First-principles data

crystal	symmetry	case	functional	result
Mg2SnTe4	I-42m, no. 121	-	HSE	length of lattice vector a 6.510 angstrom; c-axis length 12.07 angstrom; D_calc 4.399 g cm⁻³; mean nearest-neighbor separation 2.772 angstrom
MgNi2Te3	P6_322, no. 182	+1.6% (0001) biaxial strain	r²SCAN	density of states within about 0.4 eV of the Fermi energy 0.593 states/eV per atom; energy difference ΔE with respect to the unstrained lattice 3.512 meV atom⁻¹; average of the two in-plane principal stresses (tension taken as positive) 1.714 GPa